DFT results

zincblende ZnS (space group F-43m), biaxially strained by +2% in the (001) plane; DFT (PBEsol); bulk modulus 75 GPa; vs lab value: unstrained ZnS (zincblende, F-43m): bulk modulus = 77 GPa
inverse perovskite InTi3C; PET-OMAD-S (machine-learned potential); bulk modulus 147 GPa
Cu6AuPt (space group Fm-3m); EAM (force field); bulk modulus 121 GPa
rock-salt SrO (space group Fm-3m); SevenNet-l3i5+D3(BJ) (machine-learned potential); bulk modulus 86 GPa; vs lab value: bulk modulus = 91.2 GPa (adiabatic)